Calculated properties

compound & system & functional & remark & oxygen K-edge photoabsorption cross section at peak 1 of 3 [Mb] & cross section at the 2nd of 3 maxima in the O K-edge NEXAFS [Mb] & photoabsorption cross-section σ at the 3rd of 3 O K-edge peaks [Mb] \\
\hline
a-InGaZnO₄ at a low density of 5.24 g/cm³ & O atom (neighbours Ga at 1.88 Å (which has 4 O), Ga at 1.90 Å (4 O), Zn at 1.98 Å (4 O)), undefected host, quenched structure no. 2, broadening width 1 eV, energies corrected to reproduce the experimental peak in ZnO & LAK with a full core hole on r2SCAN geometries & not checked against measurements; a learned potential made the glass & 0.97 & 0.87 & 0.35 \\